First-principles data

The reaction O-SiH(NMe2)2* + NH2 → O-SiH(NMe2)(NMeCH2)* + NH3 (hydrogen abstraction by a radical; following O-H* + SiH(NMe2)3 → O-SiH(NMe2)2* + HNMe2; the grafted Si is bonded to one O of the surface) on α-cristobalite SiO2(101) at a hydroxyl coverage of 4.9 nm⁻² (one OH per silanol Si) (cell area 1.63 nm²) was studied in HSE06-D3(BJ)//r²SCAN+rVV10 with a ωB97M-V cluster correction (remark: not checked against measurements; depends by tenths of an eV on whether the radical is hydrogen-bonded; depends on whether the radical takes a hydrogen bond), where its barrier height ΔE‡ referenced to the adsorbed reactant state equals 0.44 eV, its E(TS) − E(separated reactants) equals 0.22 eV, its reverse barrier height measured from the adsorbed product state equals 1.06 eV and its overall ΔE‡ including the desorption step (greatest rise from any state to any that follows it) equals 0.44 eV.
The reaction O-H* + MoO2Cl2 → O-MoOCl2(OH)* on 2×1 reconstruction of Si(100) with one OH and one H coadsorbed on each dimer and OH at the same end of every dimer in a row (surface cell area 1.18 nm²) was studied in HSE06-D3(BJ)//r²SCAN+rVV10 (remark: r2SCAN+rVV10 missed its lab check on barriers; a higher saddle may lie on the way; an unconfirmed saddle), where its transition-state energy relative to the adsorbed state equals 1.22 eV and its transition-state energy referenced to the reactants at infinite separation equals 0.17 eV.
Within HSE06-D3(BJ)//r²SCAN+rVV10 with a ωB97M-V cluster correction, the reaction H* + H* → H2(g) (recombinative desorption) at facing atoms of two dimer rows (Ge-H and Ge-H) on H-covered Si(001)-2×1 (2.36 nm² cell) (remark: r2SCAN+rVV10 missed its lab check on barriers; the path was followed in a higher electronic state) is found to have an activation energy E_a of 2.68 eV.
Within r²SCAN+rVV10, the etch step *RuCl2 + *Cl → RuCl3(g) (the Ru is an adatom, and takes Cl from the terrace) on (0001) surface of ruthenium carrying 1.0 Cl per nm² on the terrace (1.01 nm² supercell) (remark: not checked against measurements; the products lie above the transition state; the saddle covers only part of the step; the saddle may be that of another motion) is found to have an energy barrier of 0.71 eV.
The reaction O-Hf(NMe2)3* + H2O → O-Hf(NMe2)2(OH)* + HNMe2 (co-reactant's ligand exchange; following O-H* + Hf(NMe2)4 → O-Hf(NMe2)3* + HNMe2; the grafted Hf is bonded to two O of the surface) on hydroxylated m-HfO2(-111), OH_t = 2.3 nm⁻² and OH_br = 2.3 nm⁻² (t = terminal, br = bridging) (1.31 nm² supercell) was studied in HSE06-D3(BJ)//r²SCAN+rVV10 (remark: r2SCAN+rVV10 missed its lab check on barriers; the barrier may be largely the molecule's release from another site), where its forward reaction barrier from the adsorbed state equals 1.45 eV, its apparent barrier referenced to separated reactants equals 0.19 eV and its reverse reaction barrier relative to the adsorbed product state equals 1.08 eV.
The reaction Ru(chd)(CO)3 → RuC9H8O3(NH2)* (in which the surface's Si-N bond parts, with what it took from the surface in brackets; Ru(chd)(CO)3 = tricarbonyl(1,3-cyclohexadiene)ruthenium) on a-Si3N4 surface bearing 4.3 NH2 groups and 4.3 NH groups per nm² (surface cell area 1.16 nm²) was studied in ωB97M-V//r²SCAN+rVV10 (remark: r2SCAN+rVV10 missed its lab check on barriers; its edge-sharing tetrahedra may be unusually reactive; one patch of a glass that a learned potential made; the slab has a lower form), where its transition-state energy relative to the adsorbed state equals 1.84 eV and its transition-state energy referenced to the reactants at infinite separation equals 0.97 eV.
Within rev-vdW-DF2//r²SCAN+rVV10, the reaction BuSH → SBu* + H* (by S-H scission; BuSH = butanethiol) on hydroxylated monoclinic ZrO2(-111) with 4.5 bridging OH nm⁻² (surface cell area 1.33 nm²) (remark: r2SCAN+rVV10 missed its lab check on barriers; includes a rearrangement of the surface) is found to have a transition-state energy relative to the adsorbed state of 0.19 eV.
The reaction O-H* + O-SiMe2(NMe2)* → (O)2SiMe2* + HNMe2 (later ligand exchange; following O-H* + SiMe2(NMe2)2 → O-SiMe2(NMe2)* + HNMe2; the grafted Si is bonded to one O of the surface) on hydroxylated α-Al2O3(0001), with 15.3 bridging OH per nm² (1.37 nm² cell) was studied in HSE06-D3(BJ)//r²SCAN+rVV10 (remark: r2SCAN+rVV10 missed its lab check on barriers), where its activation energy E_a equals 1.05 eV and its reverse reaction barrier relative to the adsorbed product state equals 1.03 eV.
The reaction Mo(PhEt)2 → Mo(PhEt)* + PhEt* (Mo(PhEt)2 = bis(ethylbenzene)molybdenum) on bare platinum(111) (surface cell area 1.07 nm²) was studied in RPBE//r²SCAN+rVV10 (remark: r2SCAN+rVV10 missed its lab check on barriers; crowded by its periodic images; from a constrained structure, not a true saddle; its electronic state is in doubt; the adsorbed molecule has a nearly broken bond), where its transition-state energy relative to the adsorbed state equals -0.22 eV.